| Compound | Symmetry | System | Functional | Remark | Result |
|---|---|---|---|---|---|
| Br6Cs5Rb | #10 | [100] axis strained uniaxially by -0.8% | PW91 | doubtful | mh* (harmonic average over directions) 1.380 m₀ |
| Al3AsGa3P5 | #156 | - | PBEsol | - | mh* (harmonic average over directions) 0.264 m₀ |
| AgCrS2 | R3m | -1.5% biaxial strain in the (0001) plane | PBEsol | doubtful | mh* (harmonic average over directions) 0.765 m₀ |
| Pb6SeTe5 | #164 | [11-20] axis strained uniaxially by +2% | PBEsol | - | mh* (harmonic average over directions) 0.104 m₀; strain energy per atom 1.970 meV/atom; stress along the uniaxial loading direction (positive for tension) 0.977 GPa |